Computed values

At the r2SCAN+rVV10 with HSE06 band edges level, cation-ordered rock-salt Li<sub>3</sub>NbO<sub>4</sub>(110) contacted by tetragonal Nb<sub>5</sub>Se<sub>4</sub>(110) (remark: this method failed a lab check: a barrier's change between two metals on one substrate) shows an electron barrier of 1.39 eV and a hole barrier of 4.09 eV. At the r2SCAN+rVV10 with HSE06 band edges level, monoclinic InGa<sub>3</sub>N<sub>4</sub>(010) [wurtzite (11-20)] contacted by tetragonal NbPd<sub>3</sub>(001) (remark: this method failed a lab check: a barrier's change between two metals on one substrate) shows an electron barrier of 0.215 eV and a hole barrier of 1.97 eV.